Crystal	Space group	Case	Functional	Work function [eV]
ScNb2O6(001) surface	P21/c, monoclinic	thickness t = 8.5 Å	DFT (PBEsol)	4.43
FePd3Cu(001) surface	Cmcm, orthorhombic	thickness t = 7.7 Å	GAM	4.51
BaCu2P4(010) surface	Fddd, orthorhombic	thickness t = 12.6 Å	HSE06 hybrid DFT	3.65
Zr4CoAg(101) surface	P4/mcc, tetragonal	thickness t = 4.1 Å	HISS	3.43
BaIrPdIn2	P4/nmm	(100) surface, 4.7 Å film	HSE06 hybrid DFT	2.68
Ni2Cu3Al3(10-10) surface	P-62m, hexagonal	thickness t = 16.8 Å	r2SCAN meta-GGA	4.65
ScIrCoGa(110) surface	F-43m, cubic	thickness t = 10.7 Å	BEEF-vdW	4.30
Sc2Zr2Ag(110) surface	I4/mmm, tetragonal	thickness t = 6.7 Å	DFT-LDA	3.61